ZrSi$_4$C$_2$Ge$_3$ (Imm2); r²SCAN; density of states within about 0.2 eV of the Fermi level: 0.292 states/eV per atom
Sn$_8$PbSi (I$\bar{4}$), constrained to the Sn$_8$GeSi lattice; r²SCAN+SOC; density of states within about 0.2 eV of the Fermi level: 0.022 states/eV per atom
LaMoO$_4$ (C2/c); GGA-PBEsol; density of states within about 0.4 eV of the Fermi level: 0.362 states/eV per atom; spin polarisation near the Fermi level: 62.80 %; shear modulus (Hill average): 56.83 GPa; Young's modulus (Hill average): 150.2 GPa; largest spin moment on one atom: 0.487 μB; Poisson's ratio (Hill average): 0.322
VIr2Zn (P4/mmm), +2% biaxial strain in the (001) plane, other dimensions held; r²SCAN (remark: without LO-TO splitting); highest zone-center phonon: 282 cm-1
GaAlB$_2$Sb$_4$ (Pmm2), (001) plane strained biaxially by +2%; HSE; computed smallest direct gap: 0.488 eV; energy relative to the unstrained cell: 8.050 meV/atom; mean in-plane stress, positive in tension: 2.612 GPa
titanium disulphide (I4$_1$/amd); r²SCAN+D3(BJ)-ATM; density of states within about 0.2 eV of the Fermi level: 0.118 states/eV per atom
NaLiZnPbSe$_4$ (Pc); PET-OMat-S (machine-learned potential); bulk modulus: 27 GPa
Sc2GaN3 (P-3m1), +0.5% biaxial strain in the (0001) plane; r²SCAN; volume: 11 Å³/atom
ZnCd$_4$S$_2$Se$_3$ (R3m); GGA-PBEsol (remark: without LO-TO splitting); highest zone-center phonon: 291 cm-1
Li2InGaSe2Te2 (C2); PET-OMat-S (machine-learned potential); bulk modulus: 28 GPa
zinc metagermanate (P$\bar{1}$); r²SCAN+D3(BJ) (remark: without LO-TO splitting); highest zone-center phonon: 807 cm-1
In$_2$Ga (C2/m), constrained to the In$_2$Sn lattice; r²SCAN (remark: without LO-TO splitting); highest zone-center phonon: 92 cm-1